First-principles data

According to PET-MAD-S 1.6 (machine-learned potential), rhombohedral Pb5SSeTe3 in R3m has a heat of formation of -0.58 eV atom⁻¹.
At the DFT-PBEsol level, trigonal HgMg5Se4Te2 in P3m1 shows an electron band mass of 0.11 m0.
According to DFT-PBEsol, monoclinic NbTlO4 in P2/c has an average volume per atom of 12.8 Å³ per atom.
According to DFT-PBEsol, tetragonal AgCo2La in P4/mmm has a lowest optical-branch frequency at the BZ center (negative for an imaginary mode) of 69.17 cm-1.
According to DFT-HSE06, hexagonal In2AgAuO4 in P-6m2 (under 4 GPa) has an average volume per atom of 14.3 Å³ per atom.
According to MS-PBEl, Fe4Ga3 in I4/mmm (on the lattice of Fe4Al3) has a near-Fermi-level density of states (DOS, window half-width ≈ 0.2 eV) of 0.433 states/eV per atom, an electron spin polarization in an energy window around EF of -12.01 % and a maximum local spin moment of 2.532 μB.
At the DD-r2SCANH level, trigonal Al3Ga2InAs6 in P3m1 ((0001) in-plane biaxial strain of +4.5%, no out-of-plane cell relaxation) shows a calculated smallest direct gap of 1.012 eV.
According to DFT (LDA), orthorhombic HfSi3C4 in Amm2 has a calculated band gap of 0.95 eV.